Calculated properties

At the DFT (LDA) level, a (001) thin film of SSc (around 8 angstroms thick, outermost scandium swapped out for tin) shows a work function Φ of 3.62 eV. According to DFT-PBEsol, the (010) GeNiPtSi surface (P21/m, no. 11) (7.2 Å thick layer) has a work function Φ of 4.80 eV.